Calculated properties

r2SCAN meta-GGA predicts that orthorhombic Co2YSiC (space group Cmcm) has a Si-site Vzz of 2.29 ×10²¹ V/m², a η of the EFG at Si of 0.15, a C-site Vzz of -2.94 ×10²¹ V/m² and a η of the EFG at C of 0.50. r2SCAN meta-GGA predicts that tetragonal GaNbMn2 (space group P4/mmm) has a Mn-site Vzz of -2.94 ×10²¹ V/m², a η of the EFG at Mn of 0.08, a Mn quadrupolar coupling magnitude of 23.5 MHz, a highest Mn NQR frequency of 7.03 MHz, a Nb-site Vzz of -4.74 ×10²¹ V/m² and a η of the EFG at Nb of 0.00. r2SCAN meta-GGA gives orthorhombic InAu4Cu8 (space group Pmm2) an In-site Vzz of 17.7 ×10²¹ V/m², a η of the EFG at In of 0.24, an In quadrupolar coupling magnitude of 331 MHz and a highest In NQR frequency of 55.0 MHz. r2SCAN meta-GGA gives orthorhombic PtY2Ge6 (space group Cmce) an Y-site Vzz of -3.38 ×10²¹ V/m² and a η of the EFG at Y of 0.38. r2SCAN+rVV10 predicts that In2Ga3As3S3 (space group Pmm2) has an In-site Vzz of -9.83 ×10²¹ V/m², a η of the EFG at In of 0.37, an In quadrupolar coupling magnitude of 183 MHz and a highest In NQR frequency of 30.2 MHz. r2SCAN meta-GGA predicts that cubic In2Y6ON (space group Fm-3m) has an Y-site Vzz of -9.44 ×10²¹ V/m², a η of the EFG at Y of 0.00, an In-site Vzz of 0.00 ×10²¹ V/m², an O-site Vzz of 0.00 ×10²¹ V/m² and a N-site Vzz of 0.00 ×10²¹ V/m². r2SCAN+rVV10 predicts that monoclinic PbHF5 (space group C2/c) has a Pb-site Vzz of -44.1 ×10²¹ V/m², a η of the EFG at Pb of 0.64, a H-site Vzz of 0.87 ×10²¹ V/m², a η of the EFG at H of 0.21, a H quadrupolar coupling magnitude of 0.060 MHz and a highest H NQR frequency of 0.048 MHz. r2SCAN+rVV10 gives Cs2MnRhS4 (space group C2/c) a Cs-site Vzz of 5.85 ×10²¹ V/m², a η of the EFG at Cs of 0.59, a Cs quadrupolar coupling magnitude of 0.485 MHz, a highest Cs NQR frequency of 0.100 MHz, a Mn-site Vzz of 2.60 ×10²¹ V/m² and a η of the EFG at Mn of 0.32. r2SCAN+rVV10 gives monoclinic CeRb2I4Br2 (space group C2/m) a Rb-site Vzz of -1.31 ×10²¹ V/m², a η of the EFG at Rb of 0.18, a Rb quadrupolar coupling magnitude of 4.21 MHz, a highest Rb NQR frequency of 2.12 MHz, a Ce-site Vzz of -7.40 ×10²¹ V/m² and a η of the EFG at Ce of 0.20. r2SCAN meta-GGA gives BaLaReN4 (space group P21/m) a Ba-site Vzz of -7.82 ×10²¹ V/m², a η of the EFG at Ba of 0.12, a Ba quadrupolar coupling magnitude of 44.6 MHz, a highest Ba NQR frequency of 22.4 MHz, a La-site Vzz of 11.5 ×10²¹ V/m² and a η of the EFG at La of 0.66. r2SCAN meta-GGA gives Y6PSe5 (space group C2/m) a P-site Vzz of -0.07 ×10²¹ V/m² and a η of the EFG at P of 0.71. r2SCAN meta-GGA gives monoclinic IrCa6Sr (space group C2/c) a Sr-site Vzz of -0.61 ×10²¹ V/m², a η of the EFG at Sr of 0.67, a Sr quadrupolar coupling magnitude of 4.47 MHz and a highest Sr NQR frequency of 0.717 MHz. r2SCAN meta-GGA predicts that monoclinic Al3NaRb2F12 (space group P21/m) has a Na-site Vzz of 0.60 ×10²¹ V/m², a η of the EFG at Na of 0.66, a Na quadrupolar coupling magnitude of 1.52 MHz and a highest Na NQR frequency of 0.813 MHz. r2SCAN meta-GGA gives tetragonal Zn2YSr (space group P4/mmm) a Sr-site Vzz of -3.17 ×10²¹ V/m², a η of the EFG at Sr of 0.00, a Sr quadrupolar coupling magnitude of 23.4 MHz, a highest Sr NQR frequency of 3.90 MHz, an Y-site Vzz of 6.04 ×10²¹ V/m² and a η of the EFG at Y of 0.00. r2SCAN meta-GGA predicts that KSb(PO4)2 (space group R-3) has a K-site Vzz of 2.68 ×10²¹ V/m², a η of the EFG at K of 0.00, a K quadrupolar coupling magnitude of 3.91 MHz, a highest K NQR frequency of 1.95 MHz, a Sb-site Vzz of -1.02 ×10²¹ V/m² and a η of the EFG at Sb of 0.00. r2SCAN+rVV10 predicts that trigonal Ni3CaSr (space group P3m1) has a Sr-site Vzz of -6.03 ×10²¹ V/m², a η of the EFG at Sr of 0.00, a Sr quadrupolar coupling magnitude of 44.4 MHz, a highest Sr NQR frequency of 7.41 MHz, a Ca-site Vzz of -1.81 ×10²¹ V/m² and a η of the EFG at Ca of 0.00. r2SCAN meta-GGA gives ErNi2B2 (space group C2/c) a Ni-site Vzz of -2.45 ×10²¹ V/m², a η of the EFG at Ni of 0.94, a Ni quadrupolar coupling magnitude of 9.59 MHz, a highest Ni NQR frequency of 5.45 MHz, a B-site Vzz of 0.85 ×10²¹ V/m² and a η of the EFG at B of 0.58. r2SCAN+rVV10 gives hexagonal ordered CaAs0.5P0.5 (space group P-6m2) an As-site Vzz of 33.9 ×10²¹ V/m², a η of the EFG at As of 0.00, an As quadrupolar coupling magnitude of 255 MHz, a highest As NQR frequency of 128 MHz, a P-site Vzz of 12.3 ×10²¹ V/m² and a η of the EFG at P of 0.00. r2SCAN+rVV10 predicts that monoclinic PbSr2BaI8 (space group P2/m) has a Ba-site Vzz of 2.45 ×10²¹ V/m², a η of the EFG at Ba of 0.89, a Ba quadrupolar coupling magnitude of 14.0 MHz, a highest Ba NQR frequency of 7.86 MHz, a Sr-site Vzz of -1.05 ×10²¹ V/m² and a η of the EFG at Sr of 0.83. r2SCAN meta-GGA predicts that tetragonal Rh2FeV (space group P4/mmm) has a Rh-site Vzz of -5.00 ×10²¹ V/m² and a η of the EFG at Rh of 0.81. r2SCAN meta-GGA predicts that monoclinic SnAlAu3 (space group C2/m) has an Al-site Vzz of 2.00 ×10²¹ V/m², a η of the EFG at Al of 0.98, an Al quadrupolar coupling magnitude of 7.09 MHz, a highest Al NQR frequency of 1.88 MHz, a Sn-site Vzz of -5.21 ×10²¹ V/m² and a η of the EFG at Sn of 0.13. r2SCAN meta-GGA predicts that Sc3Mn3Al7Si5 (space group P63/mmc) has a Sc-site Vzz of -0.37 ×10²¹ V/m², a η of the EFG at Sc of 0.34, a Sc quadrupolar coupling magnitude of 1.99 MHz, a highest Sc NQR frequency of 0.421 MHz, a Mn-site Vzz of -3.64 ×10²¹ V/m² and a η of the EFG at Mn of 0.58. r2SCAN meta-GGA gives orthorhombic RuMn2Hf3 (space group Cmmm) a Ru-site Vzz of -1.25 ×10²¹ V/m², a η of the EFG at Ru of 0.34, a Ru quadrupolar coupling magnitude of 13.9 MHz and a highest Ru NQR frequency of 4.09 MHz. r2SCAN meta-GGA gives tetragonal Co5Zr3B2 (space group P4/mbm) a B-site Vzz of -0.18 ×10²¹ V/m², a η of the EFG at B of 0.92, a B quadrupolar coupling magnitude of 0.174 MHz and a highest B NQR frequency of 0.099 MHz. r2SCAN meta-GGA predicts that tetragonal Sc2Y2Si2C (space group I4/mmm) has an Y-site Vzz of -9.18 ×10²¹ V/m², a η of the EFG at Y of 0.00, a Sc-site Vzz of -11.7 ×10²¹ V/m², a η of the EFG at Sc of 0.01, a Sc quadrupolar coupling magnitude of 62.2 MHz and a highest Sc NQR frequency of 13.3 MHz. r2SCAN meta-GGA predicts that orthorhombic BaRb4Si3O9 (space group Ama2) has a Ba-site Vzz of -6.53 ×10²¹ V/m², a η of the EFG at Ba of 0.28, a Ba quadrupolar coupling magnitude of 37.3 MHz and a highest Ba NQR frequency of 18.9 MHz. r2SCAN meta-GGA gives tetragonal Al2Ni5Ti (space group I4/mmm) a Ti-site Vzz of -0.09 ×10²¹ V/m², a η of the EFG at Ti of 0.00, a Ti quadrupolar coupling magnitude of 0.567 MHz, a highest Ti NQR frequency of 0.122 MHz, an Al-site Vzz of -0.64 ×10²¹ V/m² and a η of the EFG at Al of 0.00. r2SCAN meta-GGA gives tetragonal RhSrN (space group P42/mmc) a N-site Vzz of -4.84 ×10²¹ V/m², a η of the EFG at N of 0.03, a N quadrupolar coupling magnitude of 2.39 MHz and a highest N NQR frequency of 1.81 MHz. r2SCAN+rVV10 predicts that triclinic SbKr3F11 (space group P-1) has a Sb-site Vzz of -1.45 ×10²¹ V/m², a η of the EFG at Sb of 0.46, a Sb quadrupolar coupling magnitude of 19.0 MHz and a highest Sb NQR frequency of 5.49 MHz. r2SCAN meta-GGA gives orthorhombic InZn3Ag4 (space group Immm) an In-site Vzz of -3.13 ×10²¹ V/m², a η of the EFG at In of 0.65, an In quadrupolar coupling magnitude of 58.4 MHz and a highest In NQR frequency of 9.39 MHz. r2SCAN meta-GGA gives Ru3Se8 (space group R-3) a Ru-site Vzz of 4.86 ×10²¹ V/m², a η of the EFG at Ru of 0.31, a Ru quadrupolar coupling magnitude of 54.0 MHz and a highest Ru NQR frequency of 15.9 MHz. r2SCAN meta-GGA predicts that RbLi2P (space group Pmmn) has a Rb-site Vzz of -4.17 ×10²¹ V/m², a η of the EFG at Rb of 0.20, a Rb quadrupolar coupling magnitude of 13.4 MHz, a highest Rb NQR frequency of 6.77 MHz, a Li-site Vzz of 0.34 ×10²¹ V/m² and a η of the EFG at Li of 0.01.